Calculated properties

With HSE06 on r²SCAN geometries, we obtain for an H atom (neighbours Ga at 1.69 Å (which has 4 O), In at 2.23 Å (4 O); nearest O at 2.56 and 2.69 Å) at an O vacancy holding one H (charge 0; as H on metal; the missing O was bonded to 2 In, 1 Ga and 1 Zn; nearest metals In at 1.7 Å, Zn at 1.9 Å, Ga at 2.5 Å, In at 2.7 Å and Zn at 3.9 Å) in a-In–Ga–Zn–O with cation ratio In:Ga:Zn = 1:2:1 (remark: not checked against measurements; a learned potential made the glass; this form is never the stable one in HSE06) an isotropic ¹H hyperfine coupling of 134 MHz, a principal ¹H hyperfine value (smallest in size) of 126 MHz, a principal ¹H hyperfine value (middle in size) of 128 MHz and a principal ¹H hyperfine value (largest in size) of 148 MHz.
With HSE06 on r²SCAN geometries, we obtain for an H atom (neighbours Zn at 1.67 Å (which has 4 O), Zn at 1.72 Å (3 O); nearest O at 2.33 and 2.37 Å) at interstitial H (charge 0; as H on metal; nearest metals Zn at 1.7 Å, Zn at 1.7 Å, Zn at 2.5 Å, Zn at 2.9 Å and Zn at 3.0 Å) in amorphous In-Zn oxide (In:Zn = 1:5) (remark: a learned potential made the glass; the structure isn't a minimum in HSE06; this form is never the stable one in HSE06) an isotropic ¹H hyperfine coupling of 695 MHz, a principal ¹H hyperfine value (smallest in size) of 693 MHz, a principal ¹H hyperfine value (middle in size) of 696 MHz and a principal ¹H hyperfine value (largest in size) of 697 MHz.
With HSE06 on r²SCAN geometries, we obtain for an H that isn't a hydroxyl's at interstitial H (charge 0; with a neutral H atom or a hole on O) in amorphous Ga2O3 (remark: not checked against measurements; a learned potential made the glass; such forms are almost never the stable ones; some sites aren't minima in HSE06; some sites ionize in HSE06) an isotropic ¹H hyperfine coupling (mean over 7 sites) of 1093 MHz, an isotropic ¹H hyperfine coupling (lowest of 7 sites) of 841 MHz, an isotropic ¹H hyperfine coupling (highest of 7 sites) of 1392 MHz, a scatter (1σ) of the isotropic ¹H hyperfine coupling (over 7 sites) of 247 MHz, an isotropic ¹H hyperfine coupling (mean over the 3 sites where it's bonded to 1 Ga) of 916 MHz and an isotropic ¹H hyperfine coupling (mean over the 3 sites where it's bonded to no metal) of 1354 MHz.
With r²SCAN, we obtain for an H atom (neighbours In at 2.27 Å (which has 4 O), In at 2.35 Å (6 O); nearest O at 2.10 and 2.27 Å) with the most spin in its sphere at interstitial H (charge 0; as H on metal; nearest metals In at 2.3 Å, Ga at 2.3 Å, In at 2.4 Å, Ga at 2.4 Å and Ga at 2.9 Å) in amorphous In-Ga-Zn oxide (In:Ga:Zn = 2:2:1) (remark: a learned potential made the glass; this form is never the stable one in HSE06) an isotropic ¹H hyperfine coupling of 1174 MHz, a principal ¹H hyperfine value (smallest in size) of 1170 MHz, a principal ¹H hyperfine value (middle in size) of 1174 MHz and a principal ¹H hyperfine value (largest in size) of 1179 MHz.
Calculations on an H atom (neighbours Ga at 1.56 Å (which has 3 O); nearest O at 2.45 and 2.49 Å) at an O vacancy holding two H (charge +1; as one H on metal and a hydroxyl; the missing O was bonded to 1 In and 2 Ga; nearest metals Ga at 2.0 Å, Ga at 2.2 Å, In at 2.3 Å, Zn at 2.9 Å and Zn at 3.0 Å) in amorphous InGaZnO4 (a-InGaZnO4) with HSE06 on r²SCAN geometries (remark: not checked against measurements; a learned potential made the glass; it may ionize in a larger cell; this form is never the stable one in HSE06) yield an isotropic ¹H hyperfine coupling of 24.8 MHz, a principal ¹H hyperfine value (smallest in size) of 20.2 MHz, a principal ¹H hyperfine value (middle in size) of 21.2 MHz and a principal ¹H hyperfine value (largest in size) of 33.1 MHz.
With LAK on r²SCAN geometries, we obtain for an H that isn't a hydroxyl's at interstitial H (charge 0; with a neutral H atom or a hole on O) in amorphous oxide of Ga and Zn in the atomic ratio 1:1 (remark: a learned potential made the glass; such forms are almost never the stable ones; some sites aren't minima in HSE06; some sites ionize in HSE06) an isotropic ¹H hyperfine coupling (mean over 8 sites) of 794 MHz, an isotropic ¹H hyperfine coupling (lowest of 8 sites) of 685 MHz, an isotropic ¹H hyperfine coupling (highest of 8 sites) of 1082 MHz and a scatter (1σ) of the isotropic ¹H hyperfine coupling (over 8 sites) of 137 MHz.
Calculations on an H atom (nearest O at 0.977 and 2.46 Å; its O has Ga at 1.91 Å (which has 4 O), Zn at 1.99 Å (4 O), Zn at 2.46 Å (5 O)) at interstitial H (charge 0; as a hydroxyl; nearest metals Ga at 2.4 Å, Zn at 2.5 Å, Ga at 2.6 Å, Zn at 2.7 Å and Zn at 2.8 Å) in amorphous oxide of Ga and Zn in the atomic ratio 1:2 with HSE06 on r²SCAN geometries (remark: not checked against measurements; a learned potential made the glass; this form is never the stable one in HSE06) yield an isotropic ¹H hyperfine coupling of -10.2 MHz, a principal ¹H hyperfine value (smallest in size) of 3.7 MHz, a principal ¹H hyperfine value (middle in size) of -13.4 MHz and a principal ¹H hyperfine value (largest in size) of -21.0 MHz.
With HSE06 on r²SCAN geometries, we obtain for an H atom (neighbours Zn at 1.66 Å (which has 4 O); nearest O at 2.66 and 2.68 Å) with the most spin in its sphere at interstitial H (charge 0; as H on metal; nearest metals Zn at 1.7 Å, Ga at 3.0 Å, Zn at 3.4 Å, In at 3.4 Å and In at 3.5 Å) in amorphous In-Ga-Zn oxide (In:Ga:Zn = 2:1:2) (remark: a learned potential made the glass; the structure isn't a minimum in HSE06; this form is never the stable one in HSE06) an isotropic ¹H hyperfine coupling of 1045 MHz, a principal ¹H hyperfine value (smallest in size) of 1044 MHz, a principal ¹H hyperfine value (middle in size) of 1045 MHz and a principal ¹H hyperfine value (largest in size) of 1047 MHz.
Calculations on an H atom (neighbours Ga at 1.88 Å (which has 3 O), In at 2.38 Å (5 O); nearest O at 2.54 and 2.55 Å; H at 0.936 Å) at an O vacancy holding two H (charge +1; as H2; the missing O was bonded to 1 In and 2 Ga; nearest metals Ga at 1.9 Å, Ga at 2.2 Å, In at 2.4 Å, Ga at 3.3 Å and Ga at 3.6 Å) in amorphous oxide of In and Ga in the atomic ratio 1:5 with HSE06 on r²SCAN geometries (remark: not checked against measurements; a learned potential made the glass; this form is never the stable one in HSE06) yield an isotropic ¹H hyperfine coupling of 277 MHz, a principal ¹H hyperfine value (smallest in size) of 267 MHz, a principal ¹H hyperfine value (middle in size) of 271 MHz and a principal ¹H hyperfine value (largest in size) of 292 MHz.
With HSE06 on r²SCAN geometries, we obtain for an H that isn't a hydroxyl's at an O vacancy holding one H (charge 0; with one electron trapped on metals) in amorphous In-Ga-Zn oxide (In:Ga:Zn = 3:1:2) (remark: not checked against measurements; a learned potential made the glass; such forms are almost never the stable ones; most sites may ionize in a larger cell) an isotropic ¹H hyperfine coupling (mean over 4 sites) of 56 MHz, an isotropic ¹H hyperfine coupling (lowest of 4 sites) of 17 MHz, an isotropic ¹H hyperfine coupling (highest of 4 sites) of 98 MHz and a scatter (1σ) of the isotropic ¹H hyperfine coupling (over 4 sites) of 33 MHz.
Calculations on an H atom (neighbours Zn at 1.78 Å (which has 5 O); nearest O at 2.14 and 2.38 Å) with the most spin in its sphere at interstitial H (charge 0; as H on metal; nearest metals Zn at 1.8 Å, Ga at 2.7 Å, Zn at 2.9 Å, In at 2.9 Å and In at 3.2 Å) in a-In–Ga–Zn–O with cation ratio In:Ga:Zn = 1:1:2 with HSE06 on r²SCAN geometries (remark: a learned potential made the glass; the structure isn't a minimum in HSE06; this form is never the stable one in HSE06) yield an isotropic ¹H hyperfine coupling of 1127 MHz, a principal ¹H hyperfine value (smallest in size) of 1122 MHz, a principal ¹H hyperfine value (middle in size) of 1128 MHz and a principal ¹H hyperfine value (largest in size) of 1131 MHz.
With r²SCAN, we obtain for an H that isn't a hydroxyl's at interstitial H (charge 0; with a neutral H atom or a hole on O) in amorphous oxide of In and Zn in the atomic ratio 1:3 (remark: a learned potential made the glass; such forms are almost never the stable ones; some sites aren't minima in HSE06; most sites ionize in HSE06) an isotropic ¹H hyperfine coupling (mean over 11 sites) of 745 MHz, an isotropic ¹H hyperfine coupling (lowest of 11 sites) of 311 MHz, an isotropic ¹H hyperfine coupling (highest of 11 sites) of 1071 MHz and a scatter (1σ) of the isotropic ¹H hyperfine coupling (over 11 sites) of 186 MHz.